First-principles data

| crystal | space group | case | method | remark | result |
|---|---|---|---|---|---|
| CoLa | P6_3/mmc | biaxially strained by -0.5% in the (0001) plane | GGA-PBEsol | - | element-resolved orbital moment for the most magnetic element 0.028 μB; ΔE vs. the undeformed cell 0.575 meV/atom; average in-plane normal stress (+ tensile, − compressive) -0.637 GPa |
| Mg2Hg2ZnTe5 | R3m | - | GGA-PBEsol | - | formation energy per atom -0.44 eV/atom |
| BiSn2Ag12P | I4/mmm | - | MACE-MPA-0 (machine-learned potential) | - | C44 20.91 GPa; ν_VRH 0.407; isotropic aggregate V_P 3.071 km/s; v_t (polycrystal) 1.217 km/s; Θ_D (elastic) 152.8 K |
| NiRuMo2Si2 | F-43m | - | SOGGA11 | - | net magnetization 0.00 μB/atom |
| Al4BaO7 | C2/c | +1.2% [001] uniaxial strain | HSE06 | - | volume per atom 13.9 Å³/atom |
| Ga3InSb2As2 | P3m1 | - | PBEsol+D3(BJ) | doubtful: it includes the strain energy of another functional's geometry | formation energy per atom -0.08 eV/atom |
| InZnPd4Sc2 | C2/m | C2/m atomic arrangement | PET-OMAD-S (machine-learned potential) | - | v_t (polycrystal) 1.818 km/s; Θ_D (elastic) 241.8 K |
| SiGeS4 | I-4 | biaxially strained by -3% in the (100) plane | GGA-PBEsol | - | effective mass of electrons 0.69 mₑ |